First-principles data

| formula | system | theory | remark | result |
|---|---|---|---|---|
| amorphous In-Ga-Zn-O (In:Ga:Zn = 2:1:3) | O vacancy (charge +1; the missing O was bonded to 2 In and 1 Zn; nearest metals In at 2.1 Å, In at 2.3 Å, Zn at 2.3 Å, In at 3.0 Å and In at 3.2 Å) | HSE06 on r2SCAN geometries | not checked against measurements; a learned potential made the glass; this form is never the stable one in HSE06 | square root of the second central moment of the full EPR spectrum due to In, Ga and H hyperfine interactions 364.1 mT; second-moment width √M$_{2}$ of the full In, Ga and H ESR hyperfine envelope omitting the nucleus with the largest share of M$_{2}$ 19.9 mT; spin participation ratio (as a fraction of a cell of about 160 atoms) 0.039 |
| Zn-Ti co-doped wurtzite AlN with 8.33% Zn and 8.33% Ti on the cation sites | fully relaxed, single Al$_{40}$Zn$_{4}$Ti$_{4}$N$_{48}$ SQS, single domain | DFT (PBEsol) | not checked against measurements | piezoelectric coefficient e$_{33}$ 1.83 C/m²; piezoelectric coefficient e$_{31}$ -0.63 C/m²; piezoelectric coefficient e$_{15}$ -0.29 C/m²; piezoelectric modulus e$_{31}$,f of a laterally clamped film -1.32 C/m² |
| (20-21)[1-210] symmetric tilt grain boundary in AlB2-type TiB2 | - | RPBE | not checked against measurements; the cut leaves faces that lie above the crystal's plain ones | work of separation (W$_{sep}$) 5.24 J/m^2 |
| tetragonal (P42/nmc) Hf0.5Zr0.5O2 with Ti on 6.25% of the cation sites | clamped to the polar phase's (001) plane at -3% biaxial strain, in its own lowest orientation, one quasi-random Hf15Zr15Ti2O64 cell | r2SCAN+rVV10 | - | unit-cell volume per cation site 32.59 Å3; (σ$_{xx}$ + σ$_{yy}$)/2 with z along the plane normal, tensile positive -9.8 GPa |